DFT results

Formula & Space group & Case & Theory & Remark & Result \\
\hline
Mn3FeB3C & Pm & - & MACE-MPA-0 (machine-learned potential) & doubtful: the cell and its end members may not have kept one structure & mixing enthalpy with respect to Pm Mn$_3$FeB$_4$ and Pm Mn$_3$FeC$_4$ 10.72 meV/atom \\
AuCTi$_3$ & Pm-3m & oxygen substitutional on carbon (O$_{\mathrm{C}}$), 1 of 8 replaced & MACE-MPA-0 (machine-learned potential) & - & substitution energy E$_{sub}$ -4.05 eV \\
Cs$_{2}$NaScH$_{6}$ & #225 & (110) surface plane, 9.4 Å slab & DFT-PBEsol & - & E$_{vac}$ − E$_{VBM}$ 4.94 eV \\
At$_2$Cl$_2$Cs$_2$Sn & I4/mmm & - & hybrid DFT (HSE06) & - & cell length a 5.672 Å; c 19.62 Å; density ρ 4.606 g cm⁻³; mean nearest-neighbor separation 3.222 Å; smallest interatomic separation 2.836 Å \\
CsCl-type LiPb & - & nickel substitutional on lithium (Ni$_{\mathrm{Li}}$), doped with 25% nickel & hybrid DFT (HSE06) & - & density of states N(E) averaged over approximately E$_F$ ± 0.4 eV 0.332 states/eV per atom \\
Y2Pt2Bi & P4/mbm & (100) surface, 15.8 Å film & DFT (r2SCAN) & doubtful & density of states N(E) averaged over approximately E$_F$ ± 0.2 eV 0.405 states/eV per atom \\
S$_3$Sc$_2$Y & P-3m1 & (10-10) slab, d$_{slab}$ = 6.4 Å & DFT (r2SCAN) & - & mean nearest-neighbor separation 2.533 Å; slab thickness d between the centres of the outermost atoms 5.514 Å; smallest interatomic separation 2.486 Å \\
BiNiTe & P3m1 & (11-20) slab, d$_{slab}$ = 16.0 Å & DFT-PBEsol & - & specific surface energy 0.78 J/m² \\
VCo7 & Fm-3m & neutral V-on-Co antisite (next to 12 Co), 32-atom cell & r2SCAN+rVV10 & doubtful & density of states N(E) averaged over approximately E$_F$ ± 0.4 eV 0.830 states/eV per atom; DOS spin polarization near E$_F$ -74.73 %; cell spin magnetic moment 32.12 Bohr magnetons; maximum spin magnetic moment on a single atom 2.061 Bohr magnetons \\
Mg3Cd3S2Te4 & P1 & Bi substituting for Te (site 3 of 4), 1 in 12 & DFT-PBEsol & - & calculated largest E$_g$ near the Fermi energy 0.606 eV; calculated E$_{gap}$ (HOMO-LUMO) 0.000 eV \\
SrReF6 & Fm-3m & - & DFT-PBEsol & - & formation energy per atom -2.76 eV/atom \\
Bi$_2$Sb$_4$Se$_4$Te$_5$ & Cm & atomically thin sheet, 1-layer & HISS & doubtful & conduction band minimum below the vacuum level 4.45 eV \\
BaGeIn & P3m1 & (11-20) slab, d$_{slab}$ = 9.1 Å & PET-OMat-S (machine-learned potential) & - & specific surface energy 0.48 J/m² \\
Au$_5$Pd$_7$ & C2/m & - & DFT (r2SCAN) & - & smallest interatomic separation 2.793 Å \\
B$_3$HfN$_2$Zr$_5$ & Cm & - & PET-OMat-S (machine-learned potential) & - & Hill shear modulus 103.1 GPa; Young's modulus (Voigt–Reuss–Hill average) 254.5 GPa; highest Γ-point phonon frequency of the simulation cell 620.3 1/cm; mixing enthalpy with respect to C2/m Zr$_6$B$_3$N$_2$ and C2/m Hf$_6$B$_3$N$_2$ 1.051 meV/atom; ν (Hill average) 0.234; aggregate compressional wave velocity V$_P$ 6.455 km/s \\
LaScNi2Ga2 & P-3m1 & (10-10) surface, 11.0 Å film & DFT-PBEsol & - & density of states N(E) averaged over approximately E$_F$ ± 0.2 eV 0.849 states/eV per atom \\